LDA run on potassium thallium chloride KTlCl2 [R-3m, #166] finished: volume = 28.9 Å^3/atom
r2SCAN+rVV10 run on Nb4WSe10 [R3m], -3% biaxial strain in the (0001) plane finished: volume = 20.8 Å^3/atom
PET-OMat-S (machine-learned potential) run on gold silver sulfide AuAg2S2 [C2/m, #12] (remark: doubtful: it relaxed to a cell whose proportions differ from the given one's by over 8%) finished: formation enthalpy = -0.03 eV/atom
HSE06 run on YAlO2S [P4mm], -1.2% biaxial strain in the (001) plane finished: calculated E_gap = 4.68 eV
HSE06 run on Ag8In3Sb [R3m] finished: formation enthalpy = 0.02 eV/atom
r2SCAN+rVV10 run on lanthanum platinum oxide La2Pt2O7 [Fd-3m, #227] finished: volume = 13.2 Å^3/atom
r2SCAN+D3(BJ) run on S2I [C2/m, #12] finished: formation enthalpy = 0.05 eV/atom
PBEsol run on tantalum indium tin carbide Ta4InSnC2 [P-6m2, #187] finished: volume = 15.3 Å^3/atom